Simulation summary

Eu incorporated on the Sc sublattice in GeSc2Se4 [Fd-3m] (in the growth that favours it most) was studied in r2SCAN+rVV10 with HSE06 band edges, where its defect formation energy at the valence band maximum (q = 0) equals 0.52 eV and its defect formation energy at the valence band maximum (q = -1) equals 0.71 eV.

Within r2SCAN with HSE06 band edges, As incorporated on the Si sublattice in chalcopyrite magnesium silicon diphosphide [I-42d] (in the growth that favours it most) is found to have a defect formation energy at the valence band maximum (q = +1) of 0.00 eV, a defect formation energy at the valence band maximum (q = 0) of 1.65 eV and a defect formation energy at the valence band maximum (q = -1) of 3.70 eV.

Within r2SCAN+rVV10 with HSE06 band edges, a vacant Te site in ordered Cd0.25Zn0.75Te [P-43m] (in the growth that favours it most) is found to have a defect formation energy at the valence band maximum (q = -4) of 10.18 eV.

A vacant Sr site in CuOSbSe2Sr [P2_1/m] (in the growth that favours it most) was studied in r2SCAN with HSE06 band edges (remark: further charges may be stable), where its defect formation energy at the valence band maximum (q = 0) equals 2.51 eV and its defect formation energy at the valence band maximum (q = -2) equals 2.72 eV.